Simulation summary

Compound, Symmetry, Case, observed, Method, Calculated electronic band gap [eV]
Ga2SnGeS6, "Fdd2, orthorhombic", -, -, optB88-vdW, 1.14
K2Sn2S5, C2/c, on the r2SCAN+rVV10 structure, band gap 2.36 eV (monoclinic), HSE06, 2.40